DFT results

Crystal; Space group; System; Theory; Result
monoclinic Nb2Cu4TlKS8; Pm; (100)-plane biaxial strain: +2%, cell clamped out of plane; DFT (r2SCAN); "mean electronic relative permittivity 5.395; long-wavelength refractive index (mean over directions) 2.323"
monoclinic cesium barium cadmium oxide (Cs2BaCd2O4); C2/m; -; DFT (PBEsol); volume 22.0 Å³ per atom
AgHg2InS4; I-42m; +1% uniaxial strain along [001]; DFT (r2SCAN); lowest optical phonon at the zone centre (negative if imaginary) 25.71 cm⁻¹
orthorhombic molybdenum monophosphide; Cmcm; using the CrP cell parameters; DFT (r2SCAN); "density of states within about 0.2 eV of the Fermi level 0.433 states/eV per atom; mean Fermi velocity 6.287 10⁵ m/s"